Σ51 (551)[1-10] symmetric tilt grain boundary in fcc Ir by r2SCAN → min. Ir-Ir interatomic distance, d_min 2.40 Å